DFT results

HfO<sub>2</sub>(001) (monoclinic, aminated, 3.8 bridging NH<sub>2</sub> + 3.8 bridging OH per nm²), F atom (bonded to Mo; accepting an H bond from N, accepting an H bond from O; one of 4 alike) of intact adsorbed MoF6, 0.95 nm⁻² coverage
functional: r2SCAN ΔSCF on r2SCAN+rVV10 geometries
remark: its lab check passed, but had no case like this; the surface is metastable, as it has a lower form; at best metastable, as a reacted form is lower
F 1s core ionization energy (relative to the vacuum level of the surface with no adsorbate, calibrated using one experimental peak): 689.51 eV

bare Si0.5Ge0.5(100), with buckled dimers (p(2×2)), F atom (bonded to Si of the surface) of reacted NF3 (split into FN (on Ge and Si), F (on Si) and F (on Ge)), coverage 0.82 per nm²
functional: HSE06 ΔSCF on r2SCAN+rVV10 geometries
remark: one random arrangement of the alloy; other products may be lower
F 1s core ionization energy (relative to the vacuum level of the surface with no adsorbate, calibrated using one experimental peak): 690.21 eV